Crystal  Space group  Case  experiment  Theory  Result
monoclinic Y2NiZn  P2_1/m  -  -  r2SCAN+rVV10  mass density 5.87 g cm⁻³; E_compound − E_competing phases 29 meV atom⁻¹; E_coh 4.16 eV per atom; total DOS at the Fermi energy 0.84 per eV per atom
Sm2NiCoO6  P21/c  -  -  r2SCAN+U  mass density 7.75 g cm⁻³; E_compound − E_competing phases -15 meV atom⁻¹
MgGaON  Pca21  -  -  r²SCAN  mass density 4.39 g cm⁻³; E_compound − E_competing phases 131 meV atom⁻¹; E_coh 4.73 eV per atom
Ga5As3Se3  Pmm2  -  -  r2SCAN+rVV10  mass density 5.17 g cm⁻³; E_compound − E_competing phases 7 meV atom⁻¹; E_coh 3.50 eV per atom
cubic HfPd2Cd  Fm-3m  -  -  r²SCAN  mass density 12.13 g cm⁻³; E_compound − E_competing phases 26 meV atom⁻¹; E_coh 4.55 eV per atom; total DOS at the Fermi energy 0.52 per eV per atom
ZnGa2  Fddd  -  -  r2SCAN+rVV10  mass density 6.83 g cm⁻³; E_compound − E_competing phases 86 meV atom⁻¹; E_coh 2.50 eV per atom; total DOS at the Fermi energy 0.30 per eV per atom
monoclinic Ti5NbC5  C2/m  -  -  r2SCAN+rVV10  mass density 5.28 g cm⁻³; E_compound − E_competing phases 32 meV atom⁻¹; E_coh 7.28 eV per atom; total DOS at the Fermi energy 0.34 per eV per atom
orthorhombic Cs2OsO5  Fmm2  -  -  r²SCAN  mass density 4.60 g cm⁻³; E_compound − E_competing phases 20 meV atom⁻¹; E_coh 4.42 eV per atom
monoclinic InSbO4  P2_1/c  treated as non-magnetic  InSbO4 (monoclinic): density 6.89 g/cm³  r²SCAN  mass density 6.81 g cm⁻³; E_coh 4.44 eV per atom
tetragonal Sc2PdAl  P4/mmm  -  -  r²SCAN  mass density 4.97 g cm⁻³; E_compound − E_competing phases 15 meV atom⁻¹; total DOS at the Fermi energy 0.41 per eV per atom
CuInF6  R-3  -  -  r2SCAN+U  mass density 4.88 g cm⁻³; E_compound − E_competing phases 3 meV atom⁻¹
rhombohedral InSbS2  R-3m  -  -  r2SCAN+rVV10  mass density 5.08 g cm⁻³; E_compound − E_competing phases 107 meV atom⁻¹; E_coh 3.35 eV per atom; total DOS at the Fermi energy 0.15 per eV per atom
tetragonal BaMn2Sb2  I4/mmm  -  -  r²SCAN  mass density 5.78 g cm⁻³; E_compound − E_competing phases -88 meV atom⁻¹; E_coh 3.47 eV per atom
hexagonal YInO3  P6_3cm  -  -  r2SCAN+rVV10  mass density 6.02 g cm⁻³; E_compound − E_competing phases 4 meV atom⁻¹; E_coh 6.02 eV per atom
orthorhombic Nb4BeC2  Cmcm  -  -  r²SCAN  mass density 7.32 g cm⁻³; E_compound − E_competing phases -3 meV atom⁻¹; E_coh 6.94 eV per atom; total DOS at the Fermi energy 0.35 per eV per atom
hexagonal TiCu3Al2  P6_3/mmc  -  -  r²SCAN  mass density 6.00 g cm⁻³; E_compound − E_competing phases 43 meV atom⁻¹; E_coh 4.20 eV per atom; total DOS at the Fermi energy 0.50 per eV per atom
tetragonal LaRhPdGe2  P4/nmm  -  -  r²SCAN  mass density 8.63 g cm⁻³; E_compound − E_competing phases 2 meV atom⁻¹; E_coh 5.17 eV per atom; total DOS at the Fermi energy 0.41 per eV per atom
orthorhombic Ba2PdSn6  Amm2  -  -  r²SCAN  mass density 6.48 g cm⁻³; E_compound − E_competing phases 101 meV atom⁻¹; E_coh 3.59 eV per atom; total DOS at the Fermi energy 0.44 per eV per atom
tetragonal MgCdSe2  P-4m2  -  -  r²SCAN  mass density 4.46 g cm⁻³; E_compound − E_competing phases 4 meV atom⁻¹; E_coh 3.08 eV per atom
Ag2Au9In  C2/m  -  -  r²SCAN  mass density 16.39 g cm⁻³; E_compound − E_competing phases 1 meV atom⁻¹; E_coh 3.33 eV per atom; total DOS at the Fermi energy 0.27 per eV per atom
monoclinic Ca2FeTaO6  P2_1/m  -  -  r²SCAN  mass density 5.85 g cm⁻³; E_compound − E_competing phases 13 meV atom⁻¹; E_coh 6.31 eV per atom
beta-Y2Si2O7  -  -  density 4.02 g/cm³ (β, theoretical (X-ray) density)  r²SCAN  mass density 4.00 g cm⁻³; E_compound − E_competing phases -23 meV atom⁻¹; E_coh 6.89 eV per atom
tetragonal AcRh2Sn2  P4/nmm  -  -  r²SCAN  mass density 9.82 g cm⁻³; E_compound − E_competing phases -49 meV atom⁻¹; E_coh 4.98 eV per atom; total DOS at the Fermi energy 0.69 per eV per atom
orthorhombic Ti2Zn3Al3  Pmmm  -  -  r2SCAN+rVV10  mass density 5.23 g cm⁻³; E_compound − E_competing phases -6 meV atom⁻¹; E_coh 3.66 eV per atom; total DOS at the Fermi energy 0.35 per eV per atom
KLuZnTe3  Cmcm  -  -  r²SCAN  mass density 5.61 g cm⁻³; E_compound − E_competing phases 13 meV atom⁻¹; E_coh 3.47 eV per atom
tetragonal Na5CoO2Se  P4/mmm  -  -  r2SCAN+rVV10  mass density 2.79 g cm⁻³; E_compound − E_competing phases 0 meV atom⁻¹; E_coh 3.39 eV per atom
tetragonal CuHg2BS4  I-4  -  -  r²SCAN  mass density 6.50 g cm⁻³; E_compound − E_competing phases 28 meV atom⁻¹
AlO(OH)  Pmn21  -  density 3.533 g/cm³ (δ)  r²SCAN  mass density 3.53 g cm⁻³; E_compound − E_competing phases 26 meV atom⁻¹; E_coh 5.37 eV per atom
monoclinic BiSc3Se2  C2/c  -  -  r²SCAN  mass density 6.15 g cm⁻³; E_compound − E_competing phases 65 meV atom⁻¹; E_coh 4.68 eV per atom; total DOS at the Fermi energy 0.56 per eV per atom
cubic Pd3S4  Fd-3m  -  -  r²SCAN  mass density 5.87 g cm⁻³; E_compound − E_competing phases 89 meV atom⁻¹; E_coh 3.77 eV per atom; total DOS at the Fermi energy 0.28 per eV per atom
hexagonal ScHf5  P-62m  -  -  r²SCAN  mass density 11.51 g cm⁻³; E_compound − E_competing phases -3 meV atom⁻¹; E_coh 5.98 eV per atom; total DOS at the Fermi energy 0.60 per eV per atom
hexagonal TbPdCu4  P-6m2  -  -  r²SCAN  mass density 9.48 g cm⁻³; E_compound − E_competing phases 32 meV atom⁻¹; total DOS at the Fermi energy 0.50 per eV per atom